HSE06 (partly with r²SCAN force constants) + T-matrix and Boltzmann transport run on 4H-SiC in P63mc, In on C's site, 4H polytype, hexagonal (h) C site, charge +1, 2 unpaired electrons, no free-carrier scattering, 1e20 defects/cm³, averaged over directions (remark: the same calculation in r2SCAN missed its lab check on dopants that give free carriers; the defect's scattering is probably a little low; leaves out scattering by the defect's spin or reorientation; from a small supercell, whose images affect the defect strongly) finished: phonon thermal conductivity at room temperature with mean free paths limited to 20 nm by boundary scattering = 22.7 W/m·K, phonon thermal conductivity at room temperature with mean free paths limited to 100 nm by boundary scattering = 43.8 W/m·K, phonon thermal conductivity at room temperature with mean free paths limited to 1000 nm by boundary scattering = 66.3 W/m·K